| Formula | Symmetry | Case | Functional | Remark | Result |
|---|---|---|---|---|---|
| amorphous InGaZnO_x (In/Ga/Zn molar ratio 1/4/1) | - | metal atom (of those within 4 Å) whose 1s level changes most at interstitial H (charge +1) | HSE06 on r²SCAN geometries | such values missed their lab check; a learned potential made the glass; some sites include a lasting rearrangement of the glass | size of the quadrupole coupling C_Q of ⁶⁷Zn (mean over 5 sites where that is Zn) 25.2 MHz; size of the quadrupole coupling C_Q of ⁶⁷Zn (lowest of 5 sites where that is Zn) 10.2 MHz; size of the quadrupole coupling C_Q of ⁶⁷Zn (highest of 5 sites where that is Zn) 44.6 MHz; scatter (1σ) of the size of the quadrupole coupling C_Q of ⁶⁷Zn (over 5 sites where that is Zn) 14.3 MHz; size of the quadrupole coupling C_Q of ⁷¹Ga (mean over 24 sites where that is Ga) 20.0 MHz; size of the quadrupole coupling C_Q of ⁷¹Ga (lowest of 24 sites where that is Ga) 10.8 MHz |
| Si(100)-(2×1):Cl with one Cl per dimer Si atom | - | one impact of a neutral 25 eV Ne atom, straight down the normal, aimed 1.91 Å off the Si atom sitting 1.2 Å below the top and 0.14 Å off the Si atom sitting 2.5 Å below the top, slab at 0 K, depth measured downward from the host's highest atom, negative above | r²SCAN molecular dynamics | one trajectory, not a mean | distance from the projectile to its nearest atom (at 26.2 fs) 2.27 Å; distance from the projectile to its nearest atom (at 30.7 fs) 1.79 Å; distance from the projectile to its nearest atom (at 37.3 fs) 1.22 Å; distance from the projectile to its nearest atom (at 61.6 fs) 2.49 Å; distance from the projectile to its nearest atom (at 120.2 fs) 2.51 Å; distance from the projectile to its nearest atom (at 225.2 fs) 2.89 Å |
| the reaction N2O* → NO* + N* on Rh(111) precovered with 1.9 acac per nm² | - | 1.57 nm² cell, acac: acetylacetonate | RPBE//rev-vdW-DF2 | - | reverse activation barrier from the separately adsorbed products 2.15 eV; energy of the transition state relative to the gas-phase reactant 0.75 eV |
| a free-standing (001) film of 6 cation layers cut from monoclinic (P21/c) Hf0.5Zr0.5O2 | - | Hf and Zr in alternate planes, 2×1 cell, bare, doped with 1 Y for Hf and 1 interstitial H per 53 Å² cell, dopants in the second cation layer at the face with the lower vacuum level before doping | r²SCAN+rVV10 | not checked against measurements; includes a move of the H to the surface | mean effective coordination number of Y 6.5; mean bond length of Y 2.256 Å; mean Bader charge of Y 2.24 e; shortest distance from Y to H 4.91 Å; mean change in the bond vectors far from the dopants 0.01 Å |
| O vacancy near the Si(001)/SiO2 boundary (model no. 3) | - | 5.7 Å into the amorphous SiO2 from interface 1, total charge 0, reaction: Si-Si + H2O → Si-OH + H-Si | HISS | one path at one site in one model; not checked against measurements | energy of the initial state relative to the neutral site alone and H2O in the gas -0.23 eV; energy of the transition state relative to the neutral site alone and H2O in the gas 0.89 eV; energy of the final state relative to the neutral site alone and H2O in the gas -2.50 eV |
| glassy Y2Si2O7 | - | one He atom | rev-vdW-DF2 on r²SCAN+rVV10 geometries | not checked against measurements; a learned potential made the glass | solution energy at the lowest site (from the free gas, negative if bound, median over 5 cells) 0.07 eV |
| Nb2N | P-31m | O trapped at a vacancy of N, the lowest of the inequivalent N sites, O next to 6 Nb | PBEsol on rescaled r²SCAN geometries | not checked against measurements; includes the vacancy's move to another kind of site | binding energy of interstitial O to the vacancy (positive if they attract, without zero-point energy) 1.75 eV; binding energy of interstitial O to the vacancy (positive if they attract, with zero-point energy from r2SCAN) 1.75 eV |
| H interstitial in an amorphous In-Ti mixed oxide (In:Ti = 5:1 by moles of metal) | - | number of atoms: 155, sample index: 5, Fermi level: CBM, reference: ½H2 | DFT-HSE06 | a learned potential made the glass; the activation energy is too high, to judge by measurements on In-Ga-Zn oxides | lowest formation energy plus long-range migration barrier (charge +1) 0.26 eV |
| SiH(NMe2)3 adsorbed on fluorinated rutile SnO2(110), with 4.7 terminal F and 4.7 bridging F per nm² | - | adsorbed as the whole molecule, 0.78 per square nanometre | r²SCAN+rVV10 | the gap nearly closes, so it's sensitive to the cell and method; at best metastable, as a reacted form is lower in r2SCAN+rVV10 | nonlocal dispersion term of the adsorption energy -0.53 eV |
| pristine β-Si3N4(10-10) | - | etch step COF2(g) → COF (on 1 N) + F (on 1 Si) (COF2 breaking its C-F bond), supercell cross-section 1.32 nm² | r²SCAN+rVV10 | not checked against measurements; a higher saddle may lie on the way; a lower path may exist | activation barrier (from the adsorbed state) 0.75 eV; transition-state energy (relative to the separated reactants) -0.26 eV; reverse barrier 1.78 eV |
| aq. H2O2 oxidation of Ge(SiH3)2(OH)-SiH3 (Ge-Si bond, SiGe cluster model) | - | 3 extra explicit H2O, [etchant] = 1 M, multistep oxidation pathway | ωB97M-V/SMD//B3LYP-D4 | this method missed its lab check; no saddle was found, so a constrained structure stands in for it | Gibbs energy of the third transition state relative to the separated reactants (Ge-Si breaks, 25 °C) 53.0 kJ/mol |
| baddeleyite-type HfO2 | - | complex formed by substitutional yttrium on the hafnium site and an oxygen vacancy, most favourable atomic arrangement for each defect charge | DFT-HSE06 | not checked against measurements | relaxation volume (charge -1, Fermi level at the valence band top) 4.3 Å³; relaxation volume (charge -1, Fermi level at the conduction band bottom) 4.2 Å³; slope of the formation energy with tensile biaxial strain in the (001) plane (charge -1, Fermi level at the valence band top) -108 meV/%; slope of the formation energy with tensile strain under uniaxial stress along [100] (charge -1, Fermi level at the valence band top) -56 meV/% |
| 6-atom Nb nanocluster on the (101) face of α-cristobalite SiO2 carrying 2.4 Me3SiO groups/nm² and 2.4 OH groups/nm² | - | lowest-energy flat-lying configuration | r²SCAN+rVV10 | may include a change of the surface itself; an atom lies within the surface; the flat form isn't level | shortest Nb-Nb distance within the cluster 2.13 Å; shortest distance to a surface O atom 2.18 Å; net Bader charge on the cluster 1.70 e; net Hirshfeld spin moment on the cluster 0.1 μB; adhesion energy against the free cluster frozen in this shape (positive if bound) 2.52 eV |
| H2O* + O* → 2 OH* reaction on iridium (211) predosed to 9.1 O per nm² | - | cell cross-section 1.09 nm^2 | RPBE//rev-vdW-DF2 | the layer has a lower arrangement that the search missed; the layer rearranges into a higher form than its reference, and a lower one may exist; the search may have missed a lower arrangement of the layer | energy of the transition state less that on the clean surface, both relative to the gas 1.81 eV |
| complex of hydrogen with silicon-site indium close to where Si4O5N2 meets (001)-oriented Si | - | d_int = 3.4 Å (in Si, from interface #1) | DFT-HSE06 | one site in one model | net spin moment (charge state 0) 0.00 μB |
| amorphous InGaZnO_x (In/Ga/Zn molar ratio 1/1/2) | - | O atom (neighbours Ga at 1.81 Å (which has 4 O), Zn at 1.95 Å (4 O), In at 2.06 Å (4 O); 2.77 Å from the defect) at an O vacancy with one H 3.1 Å away (charge 0; as H on metal; the missing O was bonded to 2 Ga and 1 Zn; the metals nearest to the vacant site are In at 1.9 Å, Zn at 2.2 Å, Ga at 2.7 Å, In at 3.0 Å and Ga at 3.1 Å) | DFT-r2SCAN | a learned potential made the glass; it may ionize in a larger cell; this form is never the stable one in HSE06 | net s spin on the atom (in its PAW sphere) 0.008 electrons; net p spin on the atom (in its PAW sphere) 0.069 electrons |
| SiH3N(CH3)2 adsorbed on the Si-terminated (111) face of CoSi2 after preadsorption of 6.3 CH2CHCH2 species per nm² | - | cell cross-section 1.12 nm^2 | rev-vdW-DF2 | the surface itself rearranges; the search may have missed a lower arrangement of the layer | net Bader charge on the adsorbate 0.00 e; work function change on adsorption -0.08 eV; highest harmonic wavenumber of the adsorbate 3009 cm-1 |
| non-crystalline Ga-Zn oxide of metal composition Ga:Zn = 1:1 | - | O atom (of a hydroxyl; neighbours Ga at 1.87 Å (which has 4 O), Zn at 2.00 Å (4 O); H at 0.966 Å; 0.97 Å from the defect) at interstitial H (charge +1; as a hydroxyl; nearest metals Ga at 2.4 Å, Zn at 2.6 Å, Ga at 3.2 Å, Zn at 3.4 Å and Zn at 3.6 Å) | DFT-r2SCAN | such values missed their lab check; a learned potential made the glass; includes a lasting rearrangement of the glass; the sign means little, as η is near 1 | quadrupole coupling C_Q of ¹⁷O 7.09 MHz; field-gradient asymmetry η 0.90 |
| amorphous InGaZnO_x (In/Ga/Zn molar ratio 3/2/1) | - | O atom (bonded to 2 In and 2 Ga; 3.25 Å from the defect) at interstitial H (charge +1; as a hydroxyl; nearest metals Ga at 2.3 Å, Zn at 2.5 Å, Ga at 2.7 Å, In at 2.7 Å and Ga at 3.0 Å) | DFT-r2SCAN | such values missed their lab check; a learned potential made the glass | quadrupole coupling C_Q of ¹⁷O 2.77 MHz; field-gradient asymmetry η 0.33 |
| the aqueous cleavage of the Si-O bond of SiF3-OGa(OH)2(H2O) (a cluster model of a silicate of Ga) by acid hydrolysis with H3O⁺ | - | 3 further explicit waters, etchant at 1 mol/L, associative path | r²SCAN-D4/SMD//B3LYP-D4 | this method missed its lab check; includes the metal's uptake of water; the metal may hold too few waters; forms with a further bridge, which can be much lower, were left out | Gibbs energy of the reactant complex relative to the separated reactants (25 °C) -20.5 kJ/mol; Gibbs energy of the first transition state relative to the separated reactants (Si-O forms, 25 °C) 11.2 kJ/mol; Gibbs energy of the first intermediate relative to the separated reactants (adduct, 25 °C) -0.8 kJ/mol; Gibbs energy of the second intermediate relative to the separated reactants (adduct, 25 °C) -13.8 kJ/mol; Gibbs energy of the third transition state relative to the separated reactants (2 H transfers, 25 °C) 1.1 kJ/mol; Gibbs energy of the third intermediate relative to the separated reactants (adduct, 25 °C) -8.0 kJ/mol |
| SF6 precursor or reactant on a fluorinated hexagonal wurtzite ZnO(10-10) surface with 11.9 fluorine atoms per nm² | - | adsorbed as the whole molecule, 0.75 per square nanometre | r²SCAN+rVV10 | the surface is metastable, as it has a lower form | shortest nonbonded distance from adsorbate F to surface Zn 2.92 Å; largest change in S-F bond length on adsorption 0.011 Å |
| reaction Ni(tmeda)Cl2(g) + 4/7 N2O(g) → Ni(s) + 6/7 tmeda(g) + 2/7 HCN(g) + 4/7 CO(g) + 4/7 N2(g) + 2 HCl(g) | - | tmeda: tetramethylethylenediamine | RPBE//rev-vdW-DF2 | this method missed its lab check, putting depositions too far uphill | electronic reaction energy 0.19 eV; reaction free energy with each gas at 1 bar (200 °C) -2.26 eV; reaction free energy with each gas at 1 bar (300 °C) -2.69 eV; reaction free energy with each gas at 1 bar (400 °C) -3.13 eV |
| association complex formed by RhF6 and TiCl4 in the gas phase before they exchange ligands to yield RhClF5 and TiCl3F | - | spin quartet | ωB97M-V//ωB97X-D3(BJ) | not checked against measurements | enthalpy at 298 K relative to the separated reactants -175.5 kJ/mol |
| V-substituted InGaZnO4 (R3m, 11.1% of the Zn sublattice, 1.4×10²¹ cm⁻³) | - | crystalline, Ga and Zn in distinct layers, ordered neutral dopants, lattice constants fixed at pristine r2SCAN values, SOC neglected | TASK on r²SCAN geometries | not checked against measurements | shift on doping of the lowest level into which the valence band edge splits (majority spin) -0.199 eV; spectral weight of the lowest level into which the valence band edge splits (majority spin) 70 %; shift on doping of the second-lowest level into which the valence band edge splits (majority spin) 4.070 eV; spectral weight of the second-lowest level into which the valence band edge splits (majority spin) 15 % |